Simulation summary

At the DFT (LDA) level, a 2D sheet of Pt3SSe5 (Cm, #8) (1-layer slab) (remark: doubtful) shows an E_vac − E_CBM of 4.5 eV.

At the HSEsol level, a 2D sheet of diantimony trisulfide (Sb2S3) (R-3m, #166) (1-layer slab) shows an E_vac − E_CBM of 5.1 eV.